Computed values

Mg₅In (R32) by LAK -> near-Fermi-level density of states (DOS, window half-width ≈ 0.2 eV) 0.402 states/eV per atom
SrAlSi (Cmcm), on the lattice of CaAlSi by r²SCAN -> mean nearest-neighbor separation 2.752 Å, average distance from the Sr site to its 17 nearest neighbors 3.435 Å
ordered Mg₁.₅Hg₀.₅MnS₃ (P3m1) by r2SCAN+rVV10 (remark: not the ground state) -> electron effective mass 0.33 m0
LuCuS2 (P3m1) by r²SCAN -> frequency of the lowest Γ-point optical mode (negative values denote imaginary frequencies) 81.05 1/cm
CuIn2AsTe2 (I-4m2) by vdW-DF2 (remark: without LO-TO splitting) -> maximum zone-center phonon frequency (no LO-TO splitting) 178 1/cm
Pd3Se2 (R32), at 10 GPa by r²SCAN -> frequency of the lowest Γ-point optical mode (negative values denote imaginary frequencies) 130.2 1/cm
AlNb2GaSb2 (P-4m2) by GGA-PBEsol (remark: without LO-TO splitting) -> maximum zone-center phonon frequency (no LO-TO splitting) 301 1/cm
ordered Cd₂Sn₀.₅Si₀.₅O₄ (I-4), with the lattice vectors of Zn₄SnSiO₈ by ωB97X -> computed smallest direct gap 7.279 eV
CsLaIn₂I₆ (R3), +0.8% (0001) biaxial strain by r²SCAN -> average volume per atom 51.8 Å^3/atom
Ca2AsPS6 (R3) by rVV10 -> frequency of the lowest Γ-point optical mode (negative values denote imaginary frequencies) 42.06 1/cm
Mg2Cd2Zn2Te5Se (C2) by RS-DDH -> computed VBM–CBM gap 2.12 eV
LiCuSi₄P₆ (Cm) by optB86b-vdW -> average volume per atom 18.5 Å^3/atom
CaIn₂O₄ (Cmcm) by G0W0+BSE -> refractive index at 589 nm including excitonic effects 2.151
MoAl₂Cu (P4/mmm) by GGA-PBEsol -> elastic stiffness constant C33 189.3 GPa, elastic stiffness constant C44 78.46 GPa, direction-averaged Drude plasma frequency 6.295 eV, ħω_p,ab 6.206 eV, c-axis Drude plasma frequency 6.469 eV, (ρλ)_avg over directions 8.239 10⁻¹⁶ Ω m²
LuScTa2O8 (C2), on the lattice of YLuTa2O8 by r²SCAN -> frequency of the lowest Γ-point optical mode (negative values denote imaginary frequencies) 91.70 1/cm, mean electronic dielectric constant ε∞ 4.603, n_avg (long-wavelength limit, mean over directions) 2.145
LaW₂Al₄ (I4/mmm) by TPSS -> E_form -0.19 eV/atom